First-principles data

crystal  case  method  remark  result
reaction CpNi(NO)(g) + N₂H₄(g) → Ni(NH₂NH)(NO)(g) + C5H6(g)  -  PW6B95-D3(BJ)//ωB97X-D3(BJ)  the same calculation in ωB97M-V missed its lab check on transition metals' reaction enthalpies; spin-contaminated  reaction enthalpy ΔHr (298 K) 140.7 kJ/mol
the gas-phase ligand exchange MoOF4 + SiH2I2 → MoOF3I + SiH2FI  -  ωB97M-V//ωB97X-D3(BJ)  not checked against measurements  reaction enthalpy ΔHr (298 K) -26.5 kJ/mol; reaction Gibbs energy ΔrG at 100 °C and 1 bar -33.5 kJ/mol; reaction Gibbs energy ΔrG at 200 °C and 1 bar -35.4 kJ/mol; reaction Gibbs energy ΔrG at 300 °C and 1 bar -37.4 kJ/mol; reaction Gibbs energy ΔrG at 400 °C and 1 bar -39.3 kJ/mol
gas-phase abstraction Rh(EtCp)(chd) + Br → Rh(cyclo[CH2CHCHCHCHCH])(EtCp) + HBr  chd: 1,3-cyclohexadiene  r²SCAN-D4//ωB97X-D3(BJ)  the same calculation in ωB97M-V missed its lab check on transition metals' reaction enthalpies  reaction enthalpy ΔHr (298 K) -32.9 kJ/mol
gas-phase reaction cyclo[CH2CH2CHCHCHCHCHCH] → cyclo[CCHCH2CHCHCHCHCH] + H2  -  optB88-vdW//PBE0-D3(BJ)  not checked against measurements; a species has a lower, rearranged form  heat of reaction, ΔH, at 298 K 92.4 kJ/mol
gas-phase oxidative addition Rh(MeCp) + SiHCl3 → RhH(SiCl3)(MeCp)  -  PW6B95-D3(BJ)//ωB97X-D3(BJ)  the same calculation in ωB97M-V missed its lab check on transition metals' reaction enthalpies; an atom bridges the metal and another atom in the product  reaction enthalpy ΔHr (298 K) -216.9 kJ/mol
vapor-phase conversion of MoH(O)₂I and SiH₄ into MoH₂(O)₂ and SiH₃I by exchange of ligands  -  r²SCAN-D4//ωB97X-D3(BJ)  not checked against measurements  reaction enthalpy ΔHr (298 K) 80.7 kJ/mol
gas-phase oxidative addition Rh(MeC(NMe)2)(CO)₂ + Si₂H₆ → Rh(MeC(NMe)2)(SiH₃)₂(CO)₂  Me-amd: N,N'-dimethylacetamidinate  r²SCAN-D4//ωB97X-D3(BJ)  the same calculation in ωB97M-V missed its lab check on transition metals' reaction enthalpies  reaction enthalpy ΔHr (298 K) -58.8 kJ/mol
gas-phase abstraction reaction between Sc(N(CH₃)₂)3 and OH producing Sc(CH₃NCH₂)(N(CH₃)₂)2 plus H₂O  -  r²SCAN-D4//ωB97X-D3(BJ)  the same calculation in ωB97M-V missed its lab check on transition metals' reaction enthalpies  reaction enthalpy ΔHr (298 K) -155.1 kJ/mol
protolytic elimination of HF from Ir(OH)₂F₄ + H₂O to form Ir(OH)₃F₃ in the gas phase  -  PW6B95-D3(BJ)//ωB97X-D3(BJ)  the same calculation in ωB97M-V missed its lab check on transition metals' reaction enthalpies; strong spin-orbit coupling is left out  reaction enthalpy ΔHr (298 K) -24.7 kJ/mol
gas-phase redistribution reaction SiH₂Br₂ + SiH₄ → 2 SiH₃Br  -  CCSD(T)//ωB97X-D3(BJ)  not checked against measurements  reaction enthalpy ΔHr (298 K) 3.5 kJ/mol
protolytic elimination of HF from Nb(OH)F₄ + H₂O to form Nb(OH)₂F₃ in the gas phase  -  r²SCAN-D4//ωB97X-D3(BJ)  the same calculation in ωB97M-V missed its lab check on transition metals' reaction enthalpies  reaction enthalpy ΔHr (298 K) 34.4 kJ/mol
gas-phase oxidative addition Ir(EtCp) + GeH4 → IrH(EtCp)(GeH3)  -  PW6B95-D3(BJ)//ωB97X-D3(BJ)  the same calculation in ωB97M-V missed its lab check on transition metals' reaction enthalpies; strong spin-orbit coupling is left out  reaction enthalpy ΔHr (298 K) -303.7 kJ/mol
the gas-phase protolysis SnHCl + H2 → SnH2 + HCl  -  r²SCAN-D4//ωB97X-D3(BJ)  -  reaction enthalpy ΔHr (298 K) 132.2 kJ/mol
gas-phase protolysis MoO2(acac)2 + HI → MoO2(acac)I + Hacac  Hacac: acetylacetone (enol), acac: acetylacetonate  ωB97M-V//ωB97X-D3(BJ)  this method missed its lab check on transition metals' reaction enthalpies  reaction enthalpy ΔHr (298 K) 21.2 kJ/mol; reaction Gibbs energy ΔrG at 100 °C and 1 bar 1.6 kJ/mol; reaction Gibbs energy ΔrG at 200 °C and 1 bar -3.7 kJ/mol; reaction Gibbs energy ΔrG at 300 °C and 1 bar -8.8 kJ/mol; reaction Gibbs energy ΔrG at 400 °C and 1 bar -13.7 kJ/mol
the gas-phase silylation SiF4 + SiHCl3 → SiCl3SiF3 + HF  -  CCSD(T)//ωB97X-D3(BJ)  not checked against measurements  reaction enthalpy ΔHr (298 K) 173.1 kJ/mol
gas-phase insertion Ti(N(CH3)2)2Cl2 + SiF2 → Ti(N(CH3)2)2(SiClF2)Cl  -  PBE0-D3(BJ)//ωB97X-D3(BJ)  the same calculation in ωB97M-V missed its lab check on transition metals' reaction enthalpies  reaction enthalpy ΔHr (298 K) -90.4 kJ/mol